ZrTa2Rh9 (P-3m1), +2% uniaxial strain along [11-20] | DFT (r2SCAN) (remark: without LO-TO splitting) | highest optical phonon frequency at Γ: 247 1/cm
LiYS2 (P3m1) | v2-sregTM (remark: doubtful) | average electron effective mass: 0.90 m₀
NiB (I4_1/amd) | hybrid DFT (HSE06) | computed energy band gap: 0.0 eV; vs measured: NiB (Cmcm): band gap = 0 eV (metallic, no gap)
YIrGa5 (P4/mmm) | DFT (PBEsol) | resistivity ρ at 300 K: 18 micro-ohm cm
Ba2MgAu (P3m1) | WC | atomic volume: 39 A^3/atom
In5AlAs3Bi3 (P3m1) | DFT (r2SCAN) | atomic volume: 32 A^3/atom
YCr2GeSi (I4mm) | HSE12s (remark: not the ground state) | computed energy band gap: 0.0 eV
MgSnAsSb (R3m) | PBEsol+D3(BJ) (remark: doubtful: the gap is so narrow that the bands may be crossed or inverted) | computed direct band gap: 0.034 eV